When Cu2HgSiSe4 (I-4) is calculated with PBE+D3(BJ), the calculated smallest direct gap is 0.164 eV.
When Ba2F3Cl (R3m) is calculated with GGA-PBEsol, the isotropic shear modulus μ (Hill approximation) is 13.60 GPa, the Hill-averaged Young's modulus is 36.38 GPa, the C11 is 69.12 GPa, the C12 is 29.49 GPa and the C13 is 22.19 GPa.
When LaYAl2O6 (P4/mmm) (strained +1.5% in shear between [110] and [001]) is calculated with GGA-PBE, the average distance from each atom to its closest neighbor is 2.035 angstrom, the minimum first-shell coordination distance d_min of La is 2.667 angstrom and the distance from lanthanum to the furthest atom in its first coordination sphere is 2.704 angstrom.
When RbCu4Te3 (P4/mmm) (ε_biax = +4.5% in the (001) plane) is calculated with r²SCAN, the out-of-plane strain ε_⊥ for the (001) orientation is -6.137 %.